We ran scalar-relativistic MP2 on an isolated pair of neutral Ne and Ba atoms (lowest electronic state found, relative to the separate atoms) (remark: not checked against measurements; the basis may hold a barely bound electron too tightly) and found that its interaction energy (0.35 Å apart) is 2799.1 eV.
We ran scalar-relativistic Hartree-Fock on the isolated neutral Ti–Ni diatomic system (lowest-lying state found, measured from the free-atom dissociation limit) (remark: not checked against measurements) and found that its interaction energy (1.1 Å apart) is 42.69 eV, its interaction energy (1.2 Å apart) is 27.64 eV, its interaction energy (1.3 Å apart) is 18.83 eV, its interaction energy (1.4 Å apart) is 13.70 eV, its interaction energy (1.5 Å apart) is 10.53 eV and its interaction energy (1.6 Å apart) is 8.138 eV.
We ran scalar-relativistic MP2 on the isolated neutral Xe–Ba diatomic system (lowest-lying state found, measured from the free-atom dissociation limit) (remark: not checked against measurements) and found that its interaction energy (2.6 Å apart) is 2.551 eV, its interaction energy (2.8 Å apart) is 1.403 eV, its interaction energy (3 Å apart) is 0.795 eV, its interaction energy (3.25 Å apart) is 0.420 eV, its interaction energy (3.5 Å apart) is 0.242 eV and its interaction energy (3.75 Å apart) is 0.146 eV.
We ran scalar-relativistic LDA on the isolated neutral V–Lu diatomic system (lowest-lying state found, measured from the free-atom dissociation limit) (remark: not checked against measurements) and found that its interaction energy (2.2 Å apart) is -2.458 eV.
We ran scalar-relativistic ωB97M-V on the isolated neutral Mo–Sb diatomic system (lowest-lying state found, measured from the free-atom dissociation limit) (remark: not checked against measurements) and found that its interaction energy (2.4 Å apart) is -1.624 eV.
When the isolated neutral Lu–Bi diatomic system (lowest-lying state found, measured from the free-atom dissociation limit) is calculated with scalar-relativistic r2SCAN (remark: not checked against measurements), the interaction energy (0.45 Å apart) is 7796.4 eV, the interaction energy (0.5 Å apart) is 5452.1 eV, the interaction energy (0.6 Å apart) is 2795.8 eV, the interaction energy (0.7 Å apart) is 1550.6 eV, the interaction energy (0.8 Å apart) is 900.2 eV and the interaction energy (0.9 Å apart) is 542.8 eV.
We ran scalar-relativistic r2SCAN on the isolated neutral N–Cs diatomic system (lowest-lying state found, measured from the free-atom dissociation limit) (remark: not checked against measurements) and found that its interaction energy (1.1 Å apart) is 41.93 eV, its interaction energy (1.2 Å apart) is 25.03 eV, its interaction energy (1.3 Å apart) is 14.68 eV, its interaction energy (1.4 Å apart) is 8.428 eV, its interaction energy (1.5 Å apart) is 4.704 eV and its interaction energy (1.6 Å apart) is 2.532 eV.
When the isolated neutral Be–Rh diatomic system (lowest-lying state found, measured from the free-atom dissociation limit) is calculated with scalar-relativistic ωB97M-V (remark: not checked against measurements), the interaction energy (1.5 Å apart) is -0.366 eV and the interaction energy (1.6 Å apart) is -1.473 eV.
We ran scalar-relativistic Hartree-Fock on the isolated neutral Li–Kr diatomic system (lowest-lying state found, measured from the free-atom dissociation limit) (remark: not checked against measurements) and found that its interaction energy (0.8 Å apart) is 70.90 eV, its interaction energy (0.9 Å apart) is 49.67 eV, its interaction energy (1 Å apart) is 35.36 eV, its interaction energy (1.1 Å apart) is 25.13 eV, its interaction energy (1.2 Å apart) is 17.73 eV and its interaction energy (1.3 Å apart) is 12.42 eV.
When the isolated neutral B–V diatomic system (lowest-lying state found, measured from the free-atom dissociation limit) is calculated with scalar-relativistic Hartree-Fock (remark: not checked against measurements), the interaction energy (1.4 Å apart) is 4.500 eV, the interaction energy (1.5 Å apart) is 3.117 eV and the interaction energy (1.6 Å apart) is 1.916 eV.
We ran scalar-relativistic r2SCAN on the isolated neutral O–Cs diatomic system (lowest-lying state found, measured from the free-atom dissociation limit) (remark: not checked against measurements) and found that its interaction energy (1.1 Å apart) is 41.35 eV, its interaction energy (1.2 Å apart) is 23.54 eV, its interaction energy (1.3 Å apart) is 12.83 eV, its interaction energy (1.4 Å apart) is 6.422 eV, its interaction energy (1.5 Å apart) is 2.596 eV and its interaction energy (1.6 Å apart) is 0.283 eV.
We ran scalar-relativistic PBE0 on an isolated pair of neutral O and Kr atoms (lowest electronic state found, relative to the separate atoms) (remark: not checked against measurements) and found that its interaction energy (1.6 Å apart) is 1.815 eV, its interaction energy (1.8 Å apart) is 1.274 eV, its interaction energy (2 Å apart) is 1.115 eV, its interaction energy (2.2 Å apart) is 0.506 eV, its interaction energy (2.4 Å apart) is 0.218 eV and its interaction energy (2.6 Å apart) is 0.086 eV.